Task: estimate the r²SCAN result for BaCu4F12 [Im-3m].
Answer: volume 13.8 A^3/atom

Q: What does r2SCAN+U give for LaCo2CmO6 [Pmc21]?
A: The largest spin magnetic moment in an atom-centered sphere is 6.41 μ_B.

Q: What does r2SCAN with spin–orbit coupling give for potassium tetrafluoroindate (KInF₄) [Pnma]?
A: The r2SCAN+SOC band gap is 5.43 eV.

Task: estimate the r2SCAN+U result for RbUCl₅ [C2/c].
Answer: EFG Vzz (Rb) -1.03 ×10²¹ V/m², asymmetry parameter η of the Rb EFG tensor 0.75, size of the Rb NMR quadrupolar coupling CQ 3.34 MHz and highest Rb NQR frequency 1.82 MHz